Calculations on a neutral Nb vacancy defect (VNb) in NbCa2Na3O6 (No. 70) (Nb-rich) with DFT-r2SCAN yield a formation energy of 16.67 eV.

With r²SCAN+rVV10, we obtain for a neutral Te vacancy in Li5InTe3 (Cmcm) (Te-rich) a formation energy of 1.89 eV.